Within LC-ωPBE-D3(BJ)/SMD//B3LYP-D4, the aqueous cleavage of the Si-C bond of Si(OH)3-CH2CH2SiH3 (a cluster model of SiC or SiCO) by acid hydrolysis with H3O⁺ (3 further explicit waters, etchant at 1 mol/L, dissociative path) (remark: this method missed its lab check; no saddle was found, so a constrained structure stands in for it; probably too high, as the hydronium must stay beside the bond) is found to have a free energy of the second transition state (Si–O bond formation and hydrogen transfer) with respect to the isolated reactants at 25 °C of 125.7 kJ mol⁻¹. Within ωB97M-V/SMD//B3LYP-D4, the aqueous cleavage of the B-O bond of [B(OH)F2-OSiH3]⁻ (a cluster model of borosilicate glass) by water (3 further explicit waters, in pure water, dissociative path) (remark: this method missed its lab check; no saddle was found, so a constrained structure stands in for it; in ωB97M-V/SMD it lies below a neighboring minimum, so is no barrier from that side) is found to have a free energy of the second transition state (formation of the B–O bond) relative to the isolated reactants at 25 °C of 90.1 kJ mol⁻¹. the aqueous-phase scission of the Si-O linkage by HF in the Si(OSiH3)2(CH3)-OSiH3 cluster representing a low-κ SiCOH dielectric (microsolvated by 3 extra waters, 1 mol/L etchant, associative route) was studied in LC-ωPBE-D3(BJ)/SMD//B3LYP-D4 (remark: this method missed its lab check; in ωB97M-V/SMD it lies below a neighboring minimum, so is no barrier from that side), where its relative Gibbs energy of TS2 (Si-O cleavage and H transfer, 25 °C, separated reactants = 0) equals 64.4 kJ mol⁻¹. the aqueous cleavage of the In-O bond of In(OH)2(H2O)-OIn(OH)2(H2O) (a cluster model of In2O3) by HF2⁻ with NH4⁺ (3 further explicit waters, etchant at 1 mol/L, its parts already together, a path on which the metal first binds the new group) was studied in PBE0-D3(BJ)/SMD//B3LYP-D4 (remark: this method missed its lab check; no saddle was found, so a constrained structure stands in for it; in ωB97M-V/SMD it lies below a neighboring minimum, so is no barrier from that side; includes the metal's uptake of water; the metal may hold too few waters; forms with a further bridge, which can be much lower, were left out), where its Gibbs free energy of TS2 (In–O bond cleavage) relative to the separated reactants at 25 °C equals -29.6 kJ mol⁻¹. hydrolytic cleavage of the silicon–germanium bond of the SiGe model compound Si(GeH3)(OH)2-GeH3 by H3O⁺ in aqueous acid (3 extra explicit H2O, [etchant] = 1 M, direct route, no adduct) was studied in ωB97M-V/C-PCM//B3LYP-D4 (remark: this method missed its lab check; in ωB97M-V/SMD it lies below a neighboring minimum, so is no barrier from that side; probably too high, as the hydronium must stay beside the bond), where its free energy of the second transition state (2 hydrogen transfers) with respect to the isolated reactants at 25 °C equals 117.8 kJ mol⁻¹. Within PBE0-D3(BJ)/SMD//B3LYP-D4, the aqueous cleavage of the Si-O bond of Si(OH)2-O in the ring Si(OH)2O(SiH2O) (a cluster model of strained SiO2) by water (+3 explicit H2O, pure H2O, associative) (remark: this method missed its lab check; in ωB97M-V/SMD it lies below a neighboring minimum, so is no barrier from that side) is found to have a TS2 free energy referenced to the free reactants (H-transfer step, T = 25 °C) of 6.1 kJ mol⁻¹. Within PBE0-D3(BJ)/SMD//B3LYP-D4, P–O bond cleavage by H2O in the PSG cluster model PO(OH)2-OSi(OH)3 in aqueous solution (+3 explicit H2O, pure H2O, associative) (remark: this method missed its lab check; in ωB97M-V/SMD it lies below a neighboring minimum, so is no barrier from that side) is found to have a TS2 free energy referenced to the free reactants (H-transfer step, T = 25 °C) of 86.7 kJ mol⁻¹. the aqueous oxidation of the Si-Sb bond of SiH2(OH)-SbH2 (a cluster model of antimony-doped silicon) by peracetic acid (3 more waters included explicitly, 1 mol dm⁻³ etchant, oxidation proceeds stepwise) was studied in ωB97M-V/C-PCM//B3LYP-D4 (remark: this method missed its lab check; in ωB97M-V/SMD it lies below a neighboring minimum, so is no barrier from that side), where its TS2 free energy referenced to the free reactants (H-transfer step, T = 25 °C) equals -203.8 kJ mol⁻¹. Within r2SCAN-D4/SMD//B3LYP-D4, fluorinated SiO2 Si-F scission by H2O with HF as the assisting species (Si(OSiH3)2(OH)-F cluster, aq.) (microsolvated by 3 extra waters, 1 mol/L etchant, associative route) (remark: this method missed its lab check; in ωB97M-V/SMD it lies below a neighboring minimum, so is no barrier from that side) is found to have a TS2 free energy referenced to the free reactants (H-transfer step, T = 25 °C) of 47.5 kJ mol⁻¹. Within ωB97M-V/SMD//B3LYP-D4, HF2⁻-mediated Si–Sn bond scission in the SiGeSn model cluster SiH3-SnH3 in water (microsolvated by 3 extra waters, 1 mol/L etchant, associative route) (remark: this method missed its lab check; no saddle was found, so a constrained structure stands in for it) is found to have a Gibbs free energy of TS2 (Si–Sn bond cleavage) relative to the separated reactants at 25 °C of 45.1 kJ mol⁻¹. Within PBE0-D3(BJ)/SMD//B3LYP-D4, H3O⁺-mediated Si–N hydrolysis in the SiN_x cluster model Si(NHSiH3)(OH)2-NHSiH3 in aqueous acid (microsolvated by 3 extra waters, 1 mol/L etchant, associative route) (remark: this method missed its lab check; in ωB97M-V/SMD it lies below a neighboring minimum, so is no barrier from that side) is found to have a TS2 free energy referenced to the free reactants (H-transfer step, T = 25 °C) of 32.3 kJ mol⁻¹ and a ΔG‡ for H transfer via TS3 measured from the separated reactants at 25 °C of 39.4 kJ mol⁻¹. Within r2SCAN-D4/SMD//B3LYP-D4, the wet-etch step in which H2SO4 in water breaks the Sn-O bond of the SnO2 cluster model Sn(OH)3-OSn(OH)3 (1 M pre-complexed etchant, +3 explicit H2O, new metal-ligand bond forms first) (remark: this method missed its lab check; in ωB97M-V/SMD it lies below a neighboring minimum, so is no barrier from that side; includes the metal's uptake of water; the metal may hold too few waters; forms with a further bridge, which can be much lower, were left out) is found to have a TS2 free energy referenced to the free reactants (H-transfer step, T = 25 °C) of -109.8 kJ mol⁻¹.